{"formula": "gaseous Ir(acac)", "case": "name: (acetylacetonato)iridium", "xc": "B2GP-PLYP-D3(BJ)//ωB97X-D3(BJ)", "remark": "not checked against measurements", "vertical ionization potential [eV]": 6.97, "AIE [eV]": 6.94}
{"formula": "ZrHfO₄", "sg": "Pc", "case": "aluminum replacing hafnium, polar orthorhombic phase, Hf and Zr in alternate (001) planes, charge +1, spin 1, about C1 symmetry, nucleus: Zr with 7 O at 2.04 to 2.29 Å, 3.8 Å from the atom with the most spin", "xc": "r2SCAN on HSE06 geometries", "remark": "a lower, rearranged state exists; the isotropic part lacks core polarization; in a test radical the isotropic part was over 25% off the all-electron value", "⁹¹Zr anisotropic hyperfine coupling constant b (A∥ = a + 2b) [MHz]": -0.21}
{"formula": "TiN(111), with a full layer of O in the places of the next N, after adsorbing 12.9 F per nm²", "case": "reaction 1/2 F2(g) → F(surface), surface area of 0.93 nm² per cell", "xc": "rev-vdW-DF2//r2SCAN+rVV10", "remark": "not checked against measurements; a rebuilt layer, which a real surface needn't reach", "mean energy change of the reaction on going from zero to this coverage [eV]": -3.39, "mean energy of reaction for raising the coverage from 9.7 per nm² to this value [eV]": -3.15}
{"formula": "clean NiAl(110) surface", "case": "C atom (bonded to 3 H and Al; one of 2 alike) of intact adsorbed AlMe2Cl, adsorbed at a surface density of 1.08 × 10¹⁴ per cm²", "xc": "RPBE ΔSCF on r2SCAN+rVV10 geometries", "remark": "its lab check passed, but had no case like this", "C 1s core-electron binding energy (CEBE) from EF on a scale anchored to one measured line [eV]": 282.93}
{"formula": "aqueous half-reaction [Cu(C3H2O4)(H2O)3] + e⁻ ⇌ [Cu(C3H2O4)(H2O)2]⁻ + H2O", "case": "ligand, in any protonation state: malonate", "xc": "PBE0-D3(BJ)/SMD//B3LYP-D4 with 12 explicit outer waters", "remark": "the method's mean absolute error on like measurements is 0.19 V", "standard reduction potential vs. SHE [V]": -0.07}
{"formula": "gas-phase reaction ZnEt2(CO) → ZnEt2 + CO", "xc": "CCSD(T)//PBE0-D3(BJ)", "remark": "not checked against measurements; a ligand is only loosely held", "bond dissociation energy at 298 K (as an enthalpy) [kJ mol⁻¹]": 6.1}
{"formula": "a-TiO₂ with an OH site density of 4.1 sites/nm²", "case": "reaction O-H* + RuCpEt(CO)2 → O-Ru(C5H5)(CO)2* + C2H6 (RuCpEt(CO)2 = dicarbonyl(cyclopentadienyl)(ethyl)ruthenium), A = 1.46 nm² per cell", "xc": "optB88-vdW//r2SCAN+rVV10", "remark": "not checked against measurements; one patch of a glass that a learned potential made", "reaction energy from the separated reactants to the adsorbed products [eV]": -1.66, "reaction energy from the separated reactants to the separated products [eV]": -1.27, "byproduct desorption energy, E_des [eV]": 0.38}
{"formula": "a-SiO₂ with an OH site density of 4.1 sites/nm²", "case": "reaction O-H* + AlMe3 → O-AlMe2* + CH4 (AlMe3 = trimethylaluminium) at a full inhibitor layer of bis(dimethylamino)dimethylsilane (bound by SiMe2(NMe2)2 + H* → SiC4H12N* + C2H7N; 2.1 per nm²), supercell area 1.45 nm², p_gas = 10 Pa", "xc": "transition-state theory on optB88-vdW//r2SCAN+rVV10", "remark": "not checked against measurements; one patch of a glass that a learned potential made; the slab has a lower form; with estimated vibrations", "Arrhenius activation energy Ea with the adsorbed state as initial state, T = 250 °C [eV]": 1.20, "log10 of the surface reaction rate constant relative to the adsorbed state, k in s⁻¹, T = 250 °C": 1.5, "log10 of the rate constant of the reverse reaction in s⁻¹ at 250 °C": -5.1, "decadic logarithm of the reaction probability per incident molecule at 250 °C": -5.5}
{"formula": "a-InGaZnO₄ (cooling rate 270 K/ps)", "case": "O atom (neighbours Ga at 1.87 Å (which has 4 O), Ga at 1.88 Å (4 O), Zn at 2.01 Å (3 O); 2.83 Å from the defect) at an O vacancy (charge +1; the missing O was bonded to 1 In and 3 Zn; nearest metals In at 1.6 Å, Zn at 1.9 Å, Zn at 2.3 Å, Zn at 2.4 Å and Ga at 3.6 Å)", "xc": "LAK on r2SCAN geometries", "remark": "not checked against measurements; a learned potential made the glass; this form is never the stable one in HSE06", "isotropic ¹⁷O hyperfine constant a_iso [MHz]": -43.7, "¹⁷O HFC tensor principal value of least magnitude [MHz]": -31.3, "intermediate-magnitude principal component of the oxygen-17 hyperfine interaction [MHz]": -31.5, "¹⁷O HFC tensor principal value of greatest magnitude [MHz]": -68.2}
{"formula": "bare (0001) face of cobalt", "case": "reaction [C4H9S]* + MoO2Cl2 → Cl* + [C4H9S]MoO2Cl* at a full inhibitor layer of butanethiol (bound by BuSH → C4H9S* + ½ H2; 6.1 per nm²), less one molecule per cell,, supercell area 1.47 nm², p_gas = 10 Pa", "xc": "transition-state theory on r2SCAN+rVV10", "remark": "not checked against measurements; a higher saddle may lie on the way; no saddle was found; the product can fall back, so it assumes a further step that takes 1 s; the products lie above the transition state; with estimated vibrations", "log10 of the net rate per site in s⁻¹ at 250 °C, ignoring competing reactions": -1.2, "log10 of the net rate per site in s⁻¹ at 400 °C, ignoring competing reactions": -0.9, "log10 of the net rate per site in s⁻¹ at 550 °C, ignoring competing reactions": -1.8}
{"formula": "Si(110) surface with Cl termination", "case": "reaction GeH4(g) + Cl* → GeH3* + HCl(g) (exchange with a surface group; the two bonds swap partners) at a surface Si atom, A = 1.25 nm² per surface cell", "xc": "r2SCAN+rVV10", "remark": "not checked against measurements; includes the strain of a crowded layer", "barrier height referenced to the adsorbed state [eV]": 3.54, "apparent activation energy (TS relative to the separated reactants) [eV]": 3.38, "ΔE‡_rev (adsorbed products) [eV]": 0.48}
{"formula": "WHO₂Cl(ads) → WO₂Cl(ads) + H(ads) on the W(110) surface", "xc": "rev-vdW-DF2", "remark": "this method missed its lab check", "intrinsic activation energy of the surface step, from the adsorbed reactant [eV]": 0.06}
{"formula": "wurtzite Al₀.₆₇Sc₀.₃₃N containing 16.7 at.% gadolinium relative to total cations", "case": "zero stress, single Al₂₄Sc₁₆Gd₈N₄₈ SQS, lowest-energy unconstrained switching path found, 48 f.u. reversed", "xc": "HSE06 on r2SCAN+rVV10 geometries", "remark": "4f levels left out", "calculated band gap (at the transition state) [eV]": 3.09}
{"formula": "bare (0001) face of ruthenium", "case": "reaction Hf(NMe2)4 → C8H23HfN4* + H* (by C-H scission; Hf(NMe2)4 = tetrakis(dimethylamido)hafnium) at a full inhibitor layer of benzaldehyde (bound by benzaldehyde → C7H5O* + ½ H2; 2.5 per nm²), less one molecule per cell,, supercell area 1.57 nm², p_gas = 10 Pa", "xc": "transition-state theory on rev-vdW-DF2//r2SCAN+rVV10", "remark": "not checked against measurements; with estimated vibrations", "Arrhenius activation energy Ea with the adsorbed state as initial state, T = 250 °C [eV]": 0.68, "log10 of the surface reaction rate constant relative to the adsorbed state, k in s⁻¹, T = 250 °C": 6.5, "log10 of the rate constant of the reverse reaction in s⁻¹ at 250 °C": 7.8, "decadic logarithm of the reaction probability per incident molecule at 250 °C": -9.6}
{"formula": "the aqueous equilibrium [WO(OH)3(H2O)2] + HF ⇌ [WOF(OH)2(H2O)2] + H2O", "xc": "ωB97M-V/SMD//B3LYP-D4 with 12 explicit outer waters", "remark": "not checked against measurements, and ωB97M-V/SMD's mean absolute error on binding constants is 1.8 log units", "log_10 K (25 °C)": 4.7, "ΔrG° at 25 °C [kJ mol⁻¹]": -26.6}
{"formula": "hydroxylated monoclinic HfO2(-111), with 2.3 terminal OH and 2.3 bridging OH per nm²", "case": "band of the bend of CH bonded to two C (mixed with the bend of OH bonded to two Hf; the 8th highest in wavenumber of 9 such; one mode per cell) at the reacting site after the step OH* + aniline → NHPh* + H2O, 1.3 nm² cell", "xc": "r2SCAN+rVV10", "remark": "not checked against measurements; the product may have lower forms", "IR intensity per cell from the dynamic dipole normal to the surface [km/mol]": 0.1}
{"formula": "β-Si₃N₄", "sg": "P6₃/m", "case": "native silicon interstitial, charge -3, spin 1/2, about C3h symmetry, nucleus: N with 3 Si at 1.74 to 1.76 Å, 3.77 Å from the atom with the most spin, mean of 6 alike", "xc": "HSE06", "¹⁴N isotropic hyperfine coupling constant [MHz]": 0.05, "axial part b of the ¹⁴N hyperfine interaction (A∥ = a_iso + 2b) [MHz]": 0.25, "e²Qq/h (¹⁴N) [MHz]": -2.45, "quadrupole asymmetry parameter": 0.07, "spin density integrated over the atom's Voronoi cell [electrons]": 0.009, "local p-channel spin population (PAW-sphere projection) [electrons]": 0.002}
{"formula": "the gas-phase reaction MoO2Br2 + SiF(OH)(OSiH3)2 → MoO(OSiF(OSiH3)2)(OH)Br2", "case": "second reactant: a molecular model of a silanol beside a fluoride; surface modeled: silica", "xc": "PW6B95-D3(BJ)//ωB97X-D3(BJ)", "remark": "not checked against measurements", "enthalpy of activation at 298 K (singlet pathway, from separated reactants) [kJ mol⁻¹]": 50.0}
{"formula": "fourth intermediate in the aqueous cleavage of the Si-N bond of SiF3-N(SiH3)2 (a cluster model of silicon nitride) by water (helped by F⁻)", "case": "3 further explicit waters, etchant at 1 mol/L, associative path; at this point: adduct", "xc": "B3LYP-D4/C-PCM", "Si-N bond distance (bond to the leaving group) [Å]": 1.747, "new Si–O bond length [Å]": 1.687, "angle θ between the newly formed bond and the bond to the leaving group (LG) [°]": 124}
{"formula": "the aqueous cleavage of the Ga-N bond of Ga(OH)2(H2O)-NHGa(OH)2(H2O) (a cluster model of GaN) by H2PO4⁻", "case": "3 further explicit waters, etchant at 1 mol/L, a path on which the metal first binds the new group", "xc": "B3LYP-D4/C-PCM", "remark": "this method missed its lab check; the metal has fewer neighbors than in many solids, so may react far more easily than its film; the metal may hold too few waters; ωB97M-V's barriers on metals are below measured ones; forms with a further bridge, which can be much lower, were left out", "Gibbs free energy increase at 25 °C between the two points that define the ωB97M-V barrier [kJ mol⁻¹]": 63.7}
{"formula": "HfSb2", "sg": "P4/nmm", "case": "r2SCAN structure", "xc": "PBEsol + Boltzmann transport with a constant mean free path", "remark": "the same calculation in r2SCAN missed its lab check; may not be converged; so anisotropic that a polycrystal's value can lie far from the mean", "low-field Hall coefficient R0 for H ∥ a at T = 295 K [×10⁻¹⁰ m³/C]": 3.27, "low-field ordinary RH (295 K, H ∥ c) [×10⁻¹⁰ m³/C]": 2.28, "ordinary ⟨RH⟩ (295 K, B → 0, orientation average) [×10⁻¹⁰ m³/C]": 2.94}
{"formula": "gas-phase reaction AlH2(vinyl) → AlH3 + C2H2", "xc": "ωB97M(2)//PBE0-D3(BJ)", "remark": "not checked against measurements", "298 K reaction enthalpy [kJ mol⁻¹]": 180.0}
{"formula": "Ar–Hf pair (neutral atoms, isolated)", "case": "lowest electronic state found, classical scattering, repulsive part of the potential, vs. center-of-mass energy", "xc": "scalar-relativistic LDA", "remark": "not checked against measurements", "transport cross-section σtr at E = 100 eV [Å²]": 4.25, "transport cross-section σtr at E = 300 eV [Å²]": 2.57, "transport cross-section σtr at E = 1000 eV [Å²]": 1.37, "transport cross-section σtr at E = 3000 eV [Å²]": 0.710}
{"formula": "F⁻-assisted reaction Si(OH)F₂-OSiH₃ + H2O (aq, Si-O cleavage, SiO₂ cluster model)", "case": "3 extra explicit H2O, [etchant] = 1 M, associative pathway", "xc": "ωB97M-V/C-PCM//B3LYP-D4", "remark": "this method missed its lab check", "ΔG(separated reactants → reactant complex) at 25 °C [kJ mol⁻¹]": 9.6, "Gibbs energy of activation for TS1 measured from the separated reactants (Si-O formation and H transfer, 25 °C) [kJ mol⁻¹]": 34.9, "ΔG(separated reactants → intermediate adduct) at 25 °C [kJ mol⁻¹]": 2.3, "Gibbs free energy of TS2 (Si–O bond cleavage with H transfer) relative to the separated reactants at 25 °C [kJ mol⁻¹]": 30.6, "product-complex free energy at 25 °C, referenced to the free reactants [kJ mol⁻¹]": 2.4}
{"formula": "stack of SiO2 on the polar faces of Al0.25Ga0.75N", "case": "interface 1, the metal face, (0001), of Al0.25Ga0.75N against SiO2", "xc": "HSE06", "remark": "one small model of the interface; this method missed its lab check", "valence band discontinuity, Ev(Al₀.₂₅Ga₀.₇₅N) − Ev(amorphous SiO₂) [eV]": 0.99, "conduction band edge offset between Al₀.₂₅Ga₀.₇₅N and amorphous SiO₂ (positive when the Al₀.₂₅Ga₀.₇₅N edge is lower) [eV]": 2.76}
{"formula": "slab model of the monoclinic ZrO₂ (100) surface (P21/c, free-standing, 12 cation layers)", "case": "without adsorbed species", "xc": "r2SCAN+rVV10", "remark": "not checked against measurements", "layer-averaged cation Bader charge (cation layer 1 from the surface, mean of top and bottom) [e]": 2.58, "layer-averaged cation Bader charge (cation layer 2 from the surface, mean of top and bottom) [e]": 2.66, "layer-averaged cation Bader charge (cation layer 3 from the surface, mean of top and bottom) [e]": 2.67, "layer-averaged cation Bader charge (cation layer 4 from the surface, mean of top and bottom) [e]": 2.67, "layer-averaged cation Bader charge (cation layer 5 from the surface, mean of top and bottom) [e]": 2.67, "layer-averaged cation Bader charge (cation layer 6 from the surface, mean of top and bottom) [e]": 2.67}
{"formula": "vdW heterobilayer (top layer SnSe₂, bottom layer ZrSe₂, 0° twist, AbC BcA stacking)", "case": "sites labeled bottom to top, uppercase for anions and lowercase for cations, strained to the same lattice parameter", "xc": "HSE06 on r2SCAN+rVV10 geometries", "remark": "not checked against measurements", "calculated band gap [eV]": 1.09}
{"formula": "surface reaction CH₃CCHC(CH₂)O_ads → CH₂CCHC(CH₂)O_ads + H_ads on single-crystal Mo(110)", "xc": "optB88-vdW//rev-vdW-DF2", "remark": "not checked against measurements", "reaction energy with each species adsorbed separately [eV]": -0.17}
{"formula": "Au₂SrGe₂", "sg": "I4/mmm", "case": "DFT-r2SCAN optimised crystal structure", "xc": "r²SCAN", "ballistic conductance per unit area across the (001) plane [×10¹⁵ S/m²]": 0.618, "ballistic conductance per unit area across the (100) plane [×10¹⁵ S/m²]": 0.477, "ballistic conductance per unit area across the (110) plane [×10¹⁵ S/m²]": 0.459, "ballistic conductance per unit area across the (101) plane [×10¹⁵ S/m²]": 0.497, "ballistic conductance per unit area across the (111) plane [×10¹⁵ S/m²]": 0.477}
{"formula": "LiF (100)", "case": "reaction Li(acac)* → Li vacancy + Li(acac)(g) at a top Li atom (originally bonded to 5 F), surface area of 1.18 nm² per cell", "xc": "HSE06-D3(BJ)//r2SCAN+rVV10", "remark": "not checked against measurements", "etch product desorption energy [eV]": 2.65}
{"formula": "intermediate in the aqueous cleavage of the Si-N bond of Si(CH3)(OH)2-NHSiH3 (a cluster model of SiCN) by water (helped by H3PO4)", "case": "3 further explicit waters, etchant at 1 mol/L, associative path; at this point: adduct", "xc": "B3LYP-D4/C-PCM", "Si-N bond distance (bond to the leaving group) [Å]": 2.017}
{"formula": "clean Si0.5Ge0.5(001)-2×1", "case": "band of the Si-Ge stretch of GeH3 bonded to Si (mixed with the motion of the slab's own bonds; one mode per cell) at the reacting site after the step GeH4(g) → GeH3* + H* (at the two atoms of one dimer (bare Si and bare Si)), 2.5 nm² cell", "xc": "rev-vdW-DF2", "remark": "the product may have lower forms", "ν̃_harm [1/cm]": 403}